Formula  Symmetry  Case  Functional  Remark  Calculated band gap [eV]
SrCrMn2F8  #65  (100) slab, film thickness 10.5 Å  r²SCAN  not the ground state  0.8
Ta6WC7  C2/m  (001) surface, 13.9 Å film  HLE17  -  0.0
Sc2Pd2Sn  R-3m  -  r²SCAN  -  0.0
InB2P2As  #156  (11-20) slab, film thickness 7.0 Å  HSE06  -  1.1
Au4Cu3  #139  (100) slab, film thickness 5.8 Å  HSE06  -  0.0
TiNiGe2  #129  (100) slab, film thickness 3.7 Å  HSE03  -  0.0
ordered ZrSiTe0.5Se0.25S0.25  #107  -  HSE06  -  0.0
ordered In0.5Ga0.5S  #11  (010) slab, film thickness 11.0 Å  r2SCAN+D3(BJ)-ATM  -  1.3
CaCu2Al  R3m  (11-20) surface, 8.3 Å film  HSE12s  -  0.0
LaYCu2Hf4N8  Amm2  -  HISS  -  1.5
ZrAu2  #139  (110) slab, film thickness 10.0 Å  LDA  -  0.0
Pt3Te8  R-3  (0001) surface, 3.6 Å film  HSE06  doubtful  0.4
Sc2AuGa3  #156  (11-20) slab, film thickness 6.5 Å  HSE06  -  0.0
MnCoO4  #12  nanosheet, 3L  r2SCAN+D3(BJ)  -  0.4
YPdGa  #62  (001) slab, film thickness 11.3 Å  HSE06  -  0.0
Na4GaI5  #12  (100) slab, film thickness 6.6 Å  HSE06  -  3.2